Simulation summary

1. SiClI2* → SiClI* + I* on the Si-terminated Mo3Si(110) surface: optB88-vdW//rev-vdW-DF2 (remark: the same calculation in rev-vdW-DF2 missed its lab check) activation barrier from the adsorbed reactant 0.20 eV
2. Al2O3 film on the GaN(0001) substrate, O atom (bonded to 3 Al at 1.72 to 2.00 Å; 1.9 Å from the defect's centre; 2.9 Å into the amorphous Al2O3 from the interface at the N face (000-1) of GaN) at interstitial H (charge +1; 3.5 Å into the amorphous Al2O3 from the interface at the N face (000-1) of GaN) in a stack: HSE06 ΔSCF (remark: atoms' shifts narrowly missed their lab check; one small model of the interface; the glass has partly ordered; includes a wider rearrangement of the stack) core-level O 1s binding-energy shift (relative to the same atom without the defect) 0.63 eV
3. single Ta atom on freestanding 1T-SnS2 monolayer with one S vacancy in the top S layer: HSE06+rVV10 on r²SCAN+rVV10 geometries (remark: the same calculation in r2SCAN+rVV10 missed its lab check; may not be converged) binding energy (at its deepest site, against the free atom, positive if bound) 8.79 eV, energy relative to the free atom (at the transition state for passing through) -5.98 eV, energy relative to an adatom on the pristine sheet (at its deepest site) -1.80 eV, energy relative to an adatom on the pristine sheet (at the transition state for passing through) 1.01 eV
4. the gas-phase dissociative ionization e⁻ + TaCl4(OiPr) → TaCl4 + OiPr⁺ (rearranged) + 2 e⁻: B2GP-PLYP-D3(BJ)//ωB97X-D3(BJ) (remark: not checked against measurements) thermochemical threshold energy at 0 K 10.04 eV